Computed values

1. ordered Ge$_{1.5}$SnSi$_{0.5}$N$_{4}$ (space group No. 6): MACE-MPA-0 (machine-learned potential) (remark: doubtful: the cell and its end members may not have kept one structure) excess enthalpy over a mechanical mixture of P$\bar{6}$ Ge$_{3}$Si$_{3}$N$_{8}$ and P$\bar{6}$ Ge$_{3}$Sn$_{3}$N$_{8}$ 40.87 meV atom⁻¹
2. ordered Ge$_{1.5}$Sn$_{0.5}$SiN$_{4}$ (space group No. 6): HSE (remark: doubtful: it includes the strain energy of another functional's geometry) excess enthalpy over a mechanical mixture of P$\bar{6}$ Ge$_{3}$Si$_{3}$N$_{8}$ and P$\bar{6}$ Ge$_{3}$Sn$_{3}$N$_{8}$ 58.29 meV atom⁻¹